We ran r²SCAN on tetragonal BaTiO3 (#99) ((001) in-plane biaxial strain of +1%) and found that its strain energy is 2.188 meV/atom and its mean in-plane stress σ∥ (positive = tensile) is 2.771 GPa.
When Fe3PtNi8 (#47) ((001) in-plane biaxial strain of -1.5%) is calculated with EAM (force field), the strain energy is 2.517 meV/atom and the mean in-plane stress σ∥ (positive = tensile) is -2.543 GPa.
We ran PET-OMat-S (machine-learned potential) on Sr2MgWO6 (I4/m) (+1% biaxial strain in the (001) plane) and found that its strain energy is 1.705 meV/atom and its mean in-plane stress σ∥ (positive = tensile) is 2.089 GPa.
When h-BN (uniaxial strain ε = -2.4% along [11-20]) is calculated with GFN1-xTB (tight binding), the strain energy is 13.32 meV/atom and the σ_uniaxial (tensile > 0) is -19.55 GPa.